First-principles data

Ge-Si bond oxidation in an aqueous medium with H₂O₂ as the oxidizing agent (SiGe represented by a Ge(SiH₃)(OH)₂-SiH₃ cluster), no further explicit waters, etchant at 1 mol/L, an alternative to the lowest path found, multistep oxidation by ωB97M-V/C-PCM//B3LYP-D4 (remark: this method missed its lab check; ωB97M-V's barriers for Ge and SiGe are far above those from measured etch rates) -> Gibbs free energy barrier at 25 °C (largest rise from the reactants or any preceding minimum) 123.9 kJ/mol